Simulation summary

| crystal | symmetry | system | theory | result |
|---|---|---|---|---|
| Ga₂Ir₃Ta | #123 | at a pressure of 5 GPa | HSE06 hybrid DFT | average DOS within approximately ±0.2 eV of the Fermi level 0.217 states/eV per atom; GH 133.1 GPa; modulus of elasticity (Hill average) 347.5 GPa; elastic constant C11 500.0 GPa; elastic constant C12 187.4 GPa; elastic constant C13 212.9 GPa |
| O₆RuSr₃ | #12 | -1.5% strain applied along the [100] axis | HSE06 hybrid DFT | largest local spin magnetic moment μ_spin 1.446 μB |
| ordered LaIn₀.₂₅Ga₀.₇₅O₃ | #2 | - | r2SCAN+rVV10 | formation enthalpy -2.98 eV/atom |
| RuGe2 | Cmce | - | PET-OMat-S (machine-learned potential) | minimum optical phonon frequency ω_min at the Γ point (imaginary modes negative) 57.21 1/cm |